{"compound": "β-Si3N4(0001) with respective NH2 and NH surface densities of 6.0 and 6.0 nm⁻²", "system": "reaction N-Ti(NMe2)3* + N2H4 → N-Ti(NMe2)2(NHNH2)* + HNMe2 (co-reactant's ligand exchange; following N-H* + Ti(NMe2)4 → N-Ti(NMe2)3* + HNMe2; the grafted Ti is bonded to one NH of the surface), 1.50 nm² cell", "method": "transition-state theory on HSE06-D3(BJ)//r²SCAN+rVV10 with a CCSD(T) cluster correction", "remark": "r2SCAN+rVV10 missed its lab check on barriers", "log_10 k(300 °C) for barrier crossing by the adsorbed reactant (k in s⁻¹)": 4.4, "log_10 k(400 °C) for barrier crossing by the adsorbed reactant (k in s⁻¹)": 5.7}
{"compound": "α-cristobalite SiO2(101) with a single-silanol surface concentration of 4.9 × 10¹⁴ cm⁻²", "system": "reaction O-GaEt(OH)* + H2O → O-Ga(OH)2* + C2H6 (co-reactant's ligand exchange; following O-H* + GaEt3 → O-GaEt2* + C2H6 and then O-GaEt2* + H2O → O-GaEt(OH)* + C2H6; the grafted Ga is bonded to one O and one OH of the surface), 1.63 nm² cell", "method": "transition-state theory on rev-vdW-DF2//r²SCAN+rVV10", "remark": "r2SCAN+rVV10 missed its lab check on barriers; a higher saddle may lie on the way", "log_10 k(400 °C) for barrier crossing by the adsorbed reactant (k in s⁻¹)": 1.0}